Calculated properties

Compound  System  Functional  Interatomic distance r(Si-As) for the bond to the departing group [Å]  Imaginary frequency magnitude [1/cm]
third transition state in the aqueous cleavage of the Si-As bond of SiH2(OH)-AsH2 (a cluster model of arsenic-doped silicon) by HF with H3O⁺  3 further explicit waters, etchant at 1 mol/L, its parts already together, associative path; at this point: H transfer  B3LYP-D4/C-PCM  2.474  496